According to r2SCAN, Te diffusion within the Σ5 symmetric tilt grain boundary with (210) boundary plane and [001] tilt axis in fcc Ag (remark: this method missed its lab check) has a ΔE$_{seg}$ (reference: most stable solute site in bulk Ag, negative = segregation favored) of -0.62 eV.

At the LAK on r²SCAN geometries level, an O atom (bonded to 1 In and 2 Ga; 2.98 Å from the defect) at an O vacancy holding one H (charge -1; as H on metal; the missing O was bonded to 1 Ga and 2 Zn; nearest metals Ga at 1.8 Å, Zn at 2.3 Å, Zn at 2.7 Å, In at 3.1 Å and Ga at 3.8 Å) in low-density non-crystalline InGaZnO$_4$ (mass density 4.75 g/cm³) (remark: such values missed their lab check; a learned potential made the glass; metals trap two of the electrons, and in HSE06 such forms are almost never as stable as charge +1) shows a ¹⁷O C_Q of 4.05 MHz.

At the PBEsol level, Sn hopping between interstitial positions in Si (path: the lowest for long-range travel, charge +2) (remark: the same calculation in r2SCAN missed its lab check) shows a lowest principal value of the elastic dipole difference, saddle point minus orientation-averaged ground state (positive = expansive) of -4.9 eV, a middle principal value of the elastic dipole difference between the transition state and the orientational average of the ground state, positive for expansion of -4.9 eV and a maximum eigenvalue of the elastic dipole difference P$_{saddle}$ − ⟨P$_{gs}$⟩, with ⟨ ⟩ the average over orientations (positive = expansive) of 0.5 eV.

According to RPBE//rev-vdW-DF2, the reaction Al(Me-amd)* → Al* + Me-amd* on Al/Ni-terminated NiAl(110) (Me-amd: N,N'-dimethylacetamidinate) (remark: the saddle has no imaginary mode on a rigid slab; DFT didn't follow the whole path) has a reaction barrier measured from the adsorbed reactant of 2.05 eV.